DFT results

Mn<sub>4</sub>O<sub>13</sub>Sr<sub>7</sub> in P2<sub>1</sub>/c by r2SCAN+U -> shear modulus G 53.6 GPa, elastic modulus (E) 135 GPa, lateral contraction ratio ν 0.25, crystallographic density D<sub>x</sub> 5.11 g/cm3, bulk modulus 89.3 GPa, A<sub>U</sub> 0.23
Y2Rh7P4 in Pmn21 by r2SCAN -> Bader partial charge averaged over Y sites 1.82 e, Bader partial charge averaged over Rh sites -0.34 e, Bader partial charge averaged over P sites -0.31 e
Ga<sub>2</sub>Ir<sub>2</sub>Ta<sub>2</sub>Zr in R-3m by r2SCAN -> (ρλ)_max (worst transport axis) 119 ×10⁻¹⁶ Ω m²
Al<sub>2</sub>Au<sub>7</sub>Cu<sub>2</sub> in C2/m by r2SCAN -> real part of the relative permittivity at 633 nm -14, imaginary part of the dielectric function at 633 nm 9.7